Calculations on the reaction O-H* + O-WF5* → (O)2WF4* + HF (later ligand exchange; following O-H* + WF6 → O-WF5* + HF; the grafted W is bonded to one O of the surface) on hydroxylated α-cristobalite SiO2(101) with 4.9 single silanols per nm² (lateral cell area of 1.63 nm²) with r2SCAN+rVV10 (remark: this method missed its lab check on barriers) yield a reaction barrier of 1.22 eV and a reverse activation energy from the adsorbed products of 0.39 eV.